Computed values

cubic KTaO3 (KTO) in Pm-3m, cubic, cubic perovskite structure, in tension along [110], other stresses relaxed; DFT (r2SCAN) (remark: run without spin, though a magnetic state lies lower at the highest stress; past the first instability in r2SCAN); bond distance r_K–O (bond with the largest elongation, ε_tensile = 30%): 3.668 Å; bond distance r_K–O (bond with the largest elongation, ε_tensile = 32.5%): 3.739 Å; bond distance r_K–O (bond with the largest elongation, ε_tensile = 35%): 3.809 Å; bond distance r_K–O (bond with the largest elongation, ε_tensile = 37.5%): 3.880 Å; bond distance r_K–O (bond with the largest elongation, ε_tensile = 40%): 3.950 Å; bond distance r_K–O (bond with the largest elongation, ε_tensile = 42.5%): 4.021 Å